* scandium titanium nitride ScTi2N in Cmmm: r²SCAN C_abs/V of a small sphere in water (400–700 nm) 22 μm²/μm³, C_abs/V of a small sphere in water (700–1350 nm) 5.4 μm²/μm³
* Lu2NiGeO6 in R-3: r2SCAN+U mean atomic volume 10.8 Å^3/atom